Calculated properties

compound & symmetry & system & functional & E_vac − E_CBM [eV] \\
\hline
Al2Ag2Te3Se(110) surface & C2 & terminated by Ag over Te, from the bulk band edges & HSE & 3.59 \\